Calculated properties

Within HSE06 hybrid DFT, magnesium zinc oxide (Mg₂ZnO₃) in Immm is found to have a complexity factor of the electrons in HSE06 of 1, an electron mass in HSE06, in the lightest direction of 0.33 mₑ, an electron mass in HSE06, in the heaviest direction of 0.33 mₑ, an assured complexity factor of the electrons in HSE06 of 1 and an assured density-of-states mass of the electrons in HSE06 of 0.32 mₑ.
LaAuO2 in R-3m was studied in HSE06 hybrid DFT, where its complexity factor of the electrons in HSE06 equals 4.1, its electron mass in HSE06, in the lightest direction equals 0.34 mₑ, its electron mass in HSE06, in the heaviest direction equals 0.89 mₑ, its least vertical distance from the electrons' band to the next, near its edge, in HSE06 equals 2.34 eV, its assured complexity factor of the electrons in HSE06 equals 4.1 and its assured density-of-states mass of the electrons in HSE06 equals 1.10 mₑ.
Within HSE06 hybrid DFT, BeSi4O9 in C2 is found to have a complexity factor of the electrons in HSE06 of 1, an electron mass in HSE06, in the lightest direction of 0.49 mₑ, an electron mass in HSE06, in the heaviest direction of 0.52 mₑ, a least vertical distance from the electrons' band to the next, near its edge, in HSE06 of 1.53 eV, an assured complexity factor of the electrons in HSE06 of 1 and an assured density-of-states mass of the electrons in HSE06 of 0.50 mₑ.
Within HSE06 hybrid DFT, CdGeO₃ ilmenite in R3̄ is found to have a complexity factor of the electrons in HSE06 of 1, an electron mass in HSE06, in the lightest direction of 0.24 mₑ, an electron mass in HSE06, in the heaviest direction of 0.25 mₑ, an assured complexity factor of the electrons in HSE06 of 1, an assured density-of-states mass of the electrons in HSE06 of 0.24 mₑ and a least vertical distance from the electrons' band to the next, near its edge, in HSE06, up to 5 eV of 4.34 eV.
Within HSE06 hybrid DFT, Ga4Ge3O12 in P2/m is found to have a complexity factor of the electrons in HSE06 of 1, an electron mass in HSE06, in the lightest direction of 0.26 mₑ, an electron mass in HSE06, in the heaviest direction of 0.33 mₑ, a least vertical distance from the electrons' band to the next, near its edge, in HSE06 of 1.44 eV, an assured complexity factor of the electrons in HSE06 of 1 and an assured density-of-states mass of the electrons in HSE06 of 0.29 mₑ.
Within HSE06 hybrid DFT, HoOCl in P4/nmm (remark: without spin-orbit coupling) is found to have a complexity factor of the electrons in HSE06 of 1, an electron mass in HSE06, in the lightest direction of 0.43 mₑ, an electron mass in HSE06, in the heaviest direction of 0.65 mₑ, a least vertical distance from the electrons' band to the next, near its edge, in HSE06 of 0.15 eV, an assured complexity factor of the electrons in HSE06 of 1 and an assured density-of-states mass of the electrons in HSE06 of 0.49 mₑ.
calcium cadmium oxide (Ca₃CdO₄) in Cmmm was studied in HSE06 hybrid DFT, where its complexity factor of the electrons in HSE06 equals 1, its electron mass in HSE06, in the lightest direction equals 0.36 mₑ, its electron mass in HSE06, in the heaviest direction equals 0.37 mₑ, its least vertical distance from the electrons' band to the next, near its edge, in HSE06 equals 1.66 eV, its assured complexity factor of the electrons in HSE06 equals 1 and its assured density-of-states mass of the electrons in HSE06 equals 0.36 mₑ.
3R-AgScO₂ was studied in HSE06 hybrid DFT, where its complexity factor of the electrons in HSE06 equals 1.4, its electron mass in HSE06, in the lightest direction equals 0.30 mₑ, its electron mass in HSE06, in the heaviest direction equals 1.30 mₑ, its least vertical distance from the electrons' band to the next, near its edge, in HSE06 equals 2.4 eV, its assured complexity factor of the electrons in HSE06 equals 1.4 and its assured density-of-states mass of the electrons in HSE06 equals 0.77 mₑ.
Within HSE06 hybrid DFT, Al4Ge3O12 in P2/m is found to have a complexity factor of the electrons in HSE06 of 1, an electron mass in HSE06, in the lightest direction of 0.31 mₑ, an electron mass in HSE06, in the heaviest direction of 0.78 mₑ, a least vertical distance from the electrons' band to the next, near its edge, in HSE06 of 1.44 eV, an assured complexity factor of the electrons in HSE06 of 1 and an assured density-of-states mass of the electrons in HSE06 of 0.44 mₑ.
GaAsO4 in I-4 was studied in HSE06 hybrid DFT, where its complexity factor of the electrons in HSE06 equals 1, its electron mass in HSE06, in the lightest direction equals 0.47 mₑ, its electron mass in HSE06, in the heaviest direction equals 0.52 mₑ, its assured complexity factor of the electrons in HSE06 equals 1, its assured density-of-states mass of the electrons in HSE06 equals 0.50 mₑ and its least vertical distance from the electrons' band to the next, near its edge, in HSE06, up to 5 eV equals 4.35 eV.
Within HSE06 hybrid DFT, ZnSO₄ in Cmcm is found to have a complexity factor of the electrons in HSE06 of 1, an electron mass in HSE06, in the lightest direction of 0.41 mₑ, an electron mass in HSE06, in the heaviest direction of 0.51 mₑ, an assured complexity factor of the electrons in HSE06 of 1, an assured density-of-states mass of the electrons in HSE06 of 0.45 mₑ and a least vertical distance from the electrons' band to the next, near its edge, in HSE06, up to 5 eV of 3.12 eV.
zinc scandium gallium oxide (ZnScGaO₄) in P2/m was studied in HSE06 hybrid DFT, where its complexity factor of the electrons in HSE06 equals 1, its electron mass in HSE06, in the lightest direction equals 0.34 mₑ, its electron mass in HSE06, in the heaviest direction equals 0.43 mₑ, its least vertical distance from the electrons' band to the next, near its edge, in HSE06 equals 1.62 eV, its assured complexity factor of the electrons in HSE06 equals 1 and its assured density-of-states mass of the electrons in HSE06 equals 0.37 mₑ.